Simulation summary

Task: estimate the r²SCAN+rVV10 shifted to the HSE06 gap result for Rb2MgTiS4 in I-4.
Answer: n_o(589 nm) 2.21 and n_c(589 nm) 2.08

Task: estimate the r²SCAN shifted to the HSE06 gap result for Rb3RuO5 in P3121.
Answer: n_o(589 nm) 1.92 and n_c(589 nm) 1.80

Task: estimate the r²SCAN shifted to the HSE06 gap result for CsTlO2 in R-3m.
Answer: n_o(589 nm) 2.40 and n_c(589 nm) 2.30

Task: estimate the r²SCAN shifted to the HSE06 gap result for Li2Pb3PaS6 in C2/m.
Answer: index of refraction along a at a wavelength of 589 nm 2.66, refractive index at 589 nm for light polarized along b 2.67 and n(589 nm, E ⊥ ab) 2.83